Formula; Symmetry; Case; Theory; Result
AuCuSb; Pmm2; neutral Sb vacancy (next to 6 Au and 3 Cu), 24-atom cell; GGA-PBE; density of states within about 0.4 eV of the Fermi level 0.314 states/eV per atom
HfZr2TiN4; P2/m, No. 10; tungsten-for-zirconium substitution (site 2 of 2), +1.2% biaxial strain in the (001) plane ({0001} of the parent hexagonal lattice), 25% W doping; LDA; density of states within about 0.4 eV of the Fermi level 0.385 states/eV per atom
SnGe; P3m1, No. 156; antimony-for-tin substitution (next to 4 Sn), 1-in-12 replacement; GGA-PBEsol; density of states within about 0.4 eV of the Fermi level 0.173 states/eV per atom
Zr3O; P6322; -; GGA-PBEsol; density of states within about 0.4 eV of the Fermi level 0.688 states/eV per atom
TaNbVN3; Amm2; neutral V vacancy, 30-atom cell; GGA-PBE; density of states within about 0.4 eV of the Fermi level 0.298 states/eV per atom
TiVO4; Pnc2, No. 30; -; SCAN; "density of states within about 0.4 eV of the Fermi level 0.210 states/eV per atom; spin polarisation near the Fermi level 99.48 %; largest spin moment on one atom 1.014 μB"
PtAuIn4; R-3m, No. 166; neutral gold antisite on the platinum site, 24-atom host supercell; GGA-PBE; density of states within about 0.4 eV of the Fermi level 0.346 states/eV per atom
BaPtP; P213, No. 198; rubidium-for-barium substitution, 1-in-8 replacement; r²SCAN; density of states within about 0.4 eV of the Fermi level 0.366 states/eV per atom